Computed values

* SnPbGe2Te6 (P312), +0.5% biaxial strain in the (0001) plane: rVV10 cell volume per atom 33.9 Å³/atom
* Ta4GaSi (I422, #97): r²SCAN ρ0 × λ (∥ c) 8.588 10⁻¹⁶ Ω m²
* AlNbO4 (P2/c), +2% biaxial strain in the (100) plane, other dimensions held: GGA-PBEsol ε(0) 26.5 [measured: unstrained AlNbO4 (C2/m): static permittivity 12 (ceramic, at microwave frequency)]
* germanium (I4/mmm, #139): rSCAN calculated band-gap energy 0.00 eV
* CrRh4 (I4/m, #87), uniaxial strain ∥ [100]: -0.5%: SevenNet-0 (machine-learned potential) cell volume per atom 13.8 Å³/atom
* Si4GeSn3 (Cm, #8), uniaxial strain ∥ [100]: -2%: SevenNet-l3i5 (machine-learned potential) lowest zone-centre optic mode frequency (negative when imaginary) 72.48 cm-1
* Pd7Zn (I4/mmm, #139): HSE calculated band-gap energy 0.00 eV
* GeSiCSn (Cc, #9), at p = 2.5 GPa: HISS cell volume per atom 17.1 Å³/atom
* copper gallium oxide (C2/m, #12): evGW0@r2SCAN calculated band-gap energy 2.38 eV [measured: CuGaO2 (phase not stated): optical gap 3.6 eV (direct absorption edge, at F and L points)]
* BaSF (C2/m): HSEsol+SOC (remark: without LO-TO splitting) highest-frequency Γ mode without LO–TO splitting 522 cm-1
* Al2Se5 (C2/m, #12): SevenNet-0+D3(BJ) (machine-learned potential) E_form -0.57 eV per atom
* inverse perovskite Ti3InN, uniaxial [001] strain of +4.5%, laterally clamped: SG4 strain energy 12.60 meV per atom, applied uniaxial stress (σ > 0 for tension) 6.930 GPa
* Ag4InSn3Sb4 (Pm, #6): GGA-PBEsol (remark: doubtful: the k-mesh, or the interpolation on it, may be too coarse) lattice constant a 6.937 Å, b-axis lattice constant 5.699 Å, c-axis length 7.014 Å
* VNi5 (P-62m): LAK density of states N(E) averaged over approximately EF ± 0.2 eV 1.015 states/eV per atom
* TbY2AuZn2 (P-3m1, #164): GGA-PBEsol total magnetic moment per atom 0.99 Bohr magnetons per atom
* Zn2Cd3SSe4 (Imm2, #44), under biaxial strain of -0.75% in the (001) plane: Stillinger-Weber (force field) (remark: without LO-TO splitting) highest-frequency Γ mode without LO–TO splitting 366 cm-1
* TiTa3Si2 (Fmm2, #42): GGA-PBEsol incompressibility 209 GPa
* Ta2WCO2 (Amm2, #38): GGA-PBEsol lowest zone-centre optic mode frequency (negative when imaginary) -105.4 cm-1
* MgV2S4 (C2/m, #12), fixed MgV2Se4 cell: PBEsol+DMFT maximum dynamically screened moment of a d shell in the paramagnetic state 1.674 μ_B, maximum equal-time d-shell moment 2.286 μ_B, quasiparticle mass renormalization 3.516
* Na2Ga2OSe3 (C2, #5), uniaxial [010] strain of +1%, laterally clamped: HISS+SOC calculated band-gap energy 3.18 eV
* Sc2Pd2CuAu (Amm2, #38): HSE density of states N(E) averaged over approximately EF ± 0.2 eV 0.477 states/eV per atom
* Fr2Au6Se3S (Cm): optPBE-vdW cell volume per atom 32.6 Å³/atom
* Cd2Zn4S3Se3 (P3m1, #156), under biaxial strain of -0.5% in the (10-10) plane: HSE cell volume per atom 23.2 Å³/atom
* TiTa2N (P4/nmm, #129): HISS density of states N(E) averaged over approximately EF ± 0.2 eV 0.357 states/eV per atom